Task: estimate the r2SCAN meta-GGA result for Nb3Be3Ga2 [Cmcm].
Answer: mean interband ε2 from 800 to 2500 nm 36

Task: estimate the r2SCAN meta-GGA result for Au2NiAl [P4/mmm].
Answer: mean interband ε2 from 800 to 2500 nm 26

Q: What does r2SCAN meta-GGA give for Sr2Y2Sn2S [I4/mmm]?
A: The mean interband ε2 from 800 to 2500 nm is 11.

Q: What does r2SCAN meta-GGA give for Pd9InSb2 [P4/mmm]?
A: The mean interband ε2 from 800 to 2500 nm is 43.

Q: What does r2SCAN meta-GGA give for Zr4AlN2 [Cmcm]?
A: The mean interband ε2 from 800 to 2500 nm is 30.

Task: estimate the r2SCAN meta-GGA result for Ca6PdAu5 [Cmmm].
Answer: mean interband ε2 from 800 to 2500 nm 5.1

Task: estimate the r2SCAN meta-GGA result for HfPdAg [C2/m].
Answer: mean interband ε2 from 800 to 2500 nm 13

Q: What does r2SCAN+rVV10 give for CaLa2ZnN [P4/mmm]?
A: The mean interband ε2 from 800 to 2500 nm is 18.

Task: estimate the r2SCAN meta-GGA result for BaPd8As4 [I4/m].
Answer: mean interband ε2 from 800 to 2500 nm 40

Q: What does r2SCAN meta-GGA give for B2 LaMg?
A: The mean interband ε2 from 800 to 2500 nm is 32.

Q: What does r2SCAN+rVV10 give for CuSnSb2 [I-42d]?
A: The mean interband ε2 from 800 to 2500 nm is 13.

Task: estimate the r2SCAN meta-GGA result for PaCuPO [P4/nmm].
Answer: mean interband ε2 from 800 to 2500 nm 14

Task: estimate the r2SCAN meta-GGA result for Ca2Ir5InB2 [P4/mbm].
Answer: mean interband ε2 from 800 to 2500 nm 20

Q: What does r2SCAN meta-GGA give for YTi2Ga4 [I4/mmm]?
A: The mean interband ε2 from 800 to 2500 nm is 32.

Q: What does r2SCAN+rVV10 give for LaScTe2 [R-3m]?
A: The mean interband ε2 from 800 to 2500 nm is 6.4.

Task: estimate the r2SCAN meta-GGA result for ordered Ta1.5Nb0.5Mn [P4/mmm].
Answer: mean interband ε2 from 800 to 2500 nm 33

Task: estimate the r2SCAN+rVV10 result for Sr2GaSbAs [P2_1/m].
Answer: mean interband ε2 from 800 to 2500 nm 4.3

Task: estimate the r2SCAN meta-GGA result for Ba2NiSn6 [P-3m1].
Answer: mean interband ε2 from 800 to 2500 nm 35

Task: estimate the r2SCAN meta-GGA result for Rh3Ge2 [P-3m1].
Answer: mean interband ε2 from 800 to 2500 nm 18

Q: What does r2SCAN meta-GGA give for BaNiIrCu [R3m]?
A: The mean interband ε2 from 800 to 2500 nm is 25.

Q: What does r2SCAN meta-GGA give for Y3MgSc3Se8 [R-3m]?
A: The mean interband ε2 from 800 to 2500 nm is 3.4.

Task: estimate the r2SCAN meta-GGA result for Sc6SiP2Se3 [C2/m].
Answer: mean interband ε2 from 800 to 2500 nm 4.4

Task: estimate the r2SCAN meta-GGA result for Ti2Rh3Sn [P-3m1].
Answer: mean interband ε2 from 800 to 2500 nm 32

Q: What does r2SCAN meta-GGA give for Ca6Si5N2 [Pmmn]?
A: The mean interband ε2 from 800 to 2500 nm is 5.4.